Within r2SCAN, BaAg2AuIn in Imm2 is found to have a states at the Fermi level per eV per atom of its element (Ba 5d) of 0.41, a states at the Fermi level per eV per atom of its element (Ag 4d) of 0.040, a states at the Fermi level per eV per atom of its element (Au 5d) of 0.066, a states at the Fermi level per eV per atom of its element (In 5s) of 0.076 and a states at the Fermi level per eV per atom of its element (In 5p) of 0.71.

Within r2SCAN, Sc4Ni2Cu in R-3m, #166 is found to have a states at the Fermi level per eV per atom of its element (Sc 3d) of 0.73, a states at the Fermi level per eV per atom of its element (Ni 3d) of 0.31 and a states at the Fermi level per eV per atom of its element (Cu 3d) of 0.16.

Within r²SCAN+rVV10, HgSn2As2 in R-3m, #166 is found to have a states at the Fermi level per eV per atom of its element (Hg 5d) of 0.019, a states at the Fermi level per eV per atom of its element (Sn 5s) of 0.086, a states at the Fermi level per eV per atom of its element (Sn 5p) of 0.23, a states at the Fermi level per eV per atom of its element (As 4s) of 0.027 and a states at the Fermi level per eV per atom of its element (As 4p) of 0.28.

Y4ON3 in Pm-3m was studied in r2SCAN, where its states at the Fermi level per eV per atom of its element (Y 4d) equals 0.26, its states at the Fermi level per eV per atom of its element (O 2p) equals 0.027 and its states at the Fermi level per eV per atom of its element (N 2p) equals 0.049.

PaTcPO in P4/nmm was studied in r2SCAN, where its states at the Fermi level per eV per atom of its element (Pa 6d) equals 0.22, its states at the Fermi level per eV per atom of its element (Pa 5f) equals 0.60, its states at the Fermi level per eV per atom of its element (Tc 4d) equals 0.56, its states at the Fermi level per eV per atom of its element (P 3p) equals 0.092 and its states at the Fermi level per eV per atom of its element (O 2p) equals 0.021.

Sr2Zn3 in Cmcm, #63 was studied in r2SCAN, where its states at the Fermi level per eV per atom of its element (Sr 4d) equals 1.05 and its states at the Fermi level per eV per atom of its element (Zn 3d) equals 0.006.

Within r2SCAN, Y2NiPt in P21/m is found to have a states at the Fermi level per eV per atom of its element (Y 4d) of 0.79, a states at the Fermi level per eV per atom of its element (Ni 3d) of 0.33 and a states at the Fermi level per eV per atom of its element (Pt 5d) of 0.11.

LaPdAg in P-62m, #189 was studied in r2SCAN, where its states at the Fermi level per eV per atom of its element (La 5d) equals 0.90, its states at the Fermi level per eV per atom of its element (La 4f) equals 0.092, its states at the Fermi level per eV per atom of its element (Pd 4d) equals 0.10 and its states at the Fermi level per eV per atom of its element (Ag 4d) equals 0.039.